First-principles data

crystal  symmetry  system  functional  atomic volume [Å³/atom]
zinc zirconium titanium oxide Zn$_{2}$ZrTiO$_{6}$  R3, no. 146  -  DFT (PBEsol)  11.3
Si$_{3}$GeO$_{8}$  R$\bar{3}$, no. 148  -  rigid-ion Morse (force field)  8.2
Ge2BiSb3Te8  Cm  at 4 GPa  MACE-MPA-0 (machine-learned potential)  28.4
Cd$_{6}$SSe$_{2}$Te$_{3}$  P3m1, no. 156  -  Stillinger-Weber (force field)  30.2
TlSbO$_{2}$  P4mm, no. 99  -  PBE+D3(BJ)  18.6
PtNi$_{2}$ intermetallic  Immm, no. 71  -1% strain applied along the [100] axis  MEAM (force field)  12.3
Ge2Si  P3m1  +3% biaxial strain in the (0001) plane  SevenNet-l3i5 (machine-learned potential)  23.4
schreibersite (Fe$_{3}$P)  -  -  DFT (PBEsol)  10.7